Computed values

A (111)-oriented surface of Pt5Ge (C2/m) was studied in DFT-r2SCAN (remark: perhaps lowered by a distortion), where its surface energy σ equals 1.42 J/m^2.

A (112)-oriented surface of gallium sesquitelluride (Ga2Te3) (Imm2) was studied in DFT-r2SCAN (remark: may be polar), where its surface energy σ equals 0.33 J/m^2.

Within DFT-r2SCAN, the (11-20) surface of Ti3MoMn6Al2 (P3m1) is found to have a surface energy σ of 2.05 J/m^2.

A (114)-oriented surface of Fe5SiB2 (I4/mcm) was studied in DFT-PBEsol, where its surface energy σ equals 2.78 J/m^2.

Within DFT-r2SCAN, a (100)-oriented surface of FeCo2Zn (Fm-3m) is found to have a surface energy σ of 2.17 J/m^2.

The (10-12) surface of Mg2NbN3 (P-3m1) was studied in DFT-r2SCAN, where its surface energy σ equals 1.12 J/m^2.

Within DFT-r2SCAN, a (0001)-oriented surface of ScTi4Co3Pd12 (R3m) is found to have a surface energy σ of 1.58 J/m^2.

Within DFT-r2SCAN, a (210)-oriented surface of Fe9Co4 (I4/m) is found to have a surface energy σ of 2.81 J/m^2.